Simulation summary

Crystal & Symmetry & System & Theory & Remark & Mean Fermi velocity [10⁵ m/s] \\
\hline
InAuNiPd & Pmmm & -1% (001) biaxial strain & rev-vdW-DF2 & doubtful & 4.091 \\
Sn3C & R-3m & - & LDA (VWN) & doubtful & 9.630 \\
Zr2RuZn & P4/mmm & - & r²SCAN+rVV10 & doubtful & 3.680 \\
IrRhMo2 & Pmmm & - & DFT-HSE06 & - & 7.729 \\